Calculated properties

According to harmonic transition-state theory on rev-vdW-DF2, the decomposition of the PO adsorbate to O and P adatoms on molybdenum (110) (remark: this method missed its lab check on barriers) has a log10 k<sub>f</sub>(200 °C) in s⁻¹ of 11.8, a log10 k<sub>f</sub>(300 °C) in s⁻¹ of 12.0, a log10 k<sub>f</sub>(400 °C) in s⁻¹ of 12.2 and a log10(k<sub>rev</sub>/s⁻¹) at 300 °C, per site at unit coverages of -3.5. According to scalar-relativistic MP2, a free pair of neutral technetium and osmium atoms (lowest electronic state found, relative to the separated-atom limit) (remark: not checked against measurements; lacks spin-orbit coupling, which matters here; far from CCSD(T), as second order isn't enough) has an interaction potential at an internuclear distance of 1.5 Å of 10.49 eV and an interaction potential at an internuclear distance of 1.6 Å of 2.652 eV. According to RPBE//r2SCAN+rVV10, the etch step (*Si)2(*SiBr)SiBr → the surface without it + SiBr2(g) (SiBr2 leaving, with its neighbour's Br; once the site has reacted with 1 Br2) on bare Si(100) slab with p(2×2) buckled dimer rows (1.18 nm^2 surface supercell) (remark: not checked against measurements; for the first to leave a perfect terrace; it's only for a move to another site) has an energy of reaction to the adsorbed products, desorption energy not included of 2.34 eV. At the r2SCAN level, a substitutional Ti impurity at the Hf site (Ti<sub>Hf</sub>) in HfO<sub>2</sub> (Pca2<sub>1</sub>) (overall spin moment 0 μB when the defect charge is 0, 1 μB when it is -1) (remark: such values missed their lab check) shows a FWHM at 0 K of the luminescence from electron capture by a centre of charge 0 of 0.53 eV and a photoluminescence linewidth at 0 K for recombination of a valence-band hole with the defect in charge state -1 of 0.52 eV. According to LAK ΔSCF on r2SCAN geometries, an O atom (neighbours In at 2.04 Å (which has 4 O), Zn at 2.07 Å (4 O), In at 2.10 Å (6 O), In at 2.11 Å (6 O)) in amorphous mixed oxide of indium, gallium and zinc in the atomic proportions 2:1:1 (melt-quench model no. 7, without defects) (remark: not checked against measurements; a learned potential made the glass) has a XPS chemical shift ΔE<sub>b</sub> of the O 1s level relative to its mean in the defect-free film of 0.21 eV. According to r2SCAN, a free-standing 0.48 nm diameter [100] nanowire of TiN (Fm-3m) (8 atoms per repeat, as Ti4N4) (remark: not checked against measurements) has an energy ΔE above the bulk crystalline phase (T = 0 K) of 1.071 eV atom⁻¹ and an energy relative to bulk, normalised to the nominal surface area (T = 0 K) of 2.16 J/m2. According to harmonic transition-state theory on rev-vdW-DF2, the bimolecular surface reaction of Zn(C₂H₅) and IrCl₃ adsorbates to Zn(C₂H₅)Cl and IrCl₂ adsorbates on the (111) face of iridium (remark: this method missed its lab check on barriers) has a log10 k<sub>fwd</sub> (s⁻¹ per site, unit coverages) at 200 °C of 5.7, a log10 k<sub>fwd</sub> (s⁻¹ per site, unit coverages) at 300 °C of 7.0 and a log10 k<sub>fwd</sub> (s⁻¹ per site, unit coverages) at 400 °C of 7.9. According to PBEsol ΔSCF on r2SCAN+rVV10 geometries, a surface F atom (bonded to Al; 1.0 Å above the adsorbate-free surface's top heavy atom) beside intact adsorbed BF3 on am-Al<sub>2</sub>O<sub>3</sub> with a surface F concentration of 7.2 at./nm² (θ = 0.90 nm⁻²) (remark: its lab check passed, but had no case like this; one small patch, and a learned potential made the glass; the surface is metastable, as it has a lower form; a bond of the surface opens) has a F 1s core-level binding energy (CLBE, from the surface's pre-adsorption vacuum level, aligned to one measured peak) of 691.20 eV.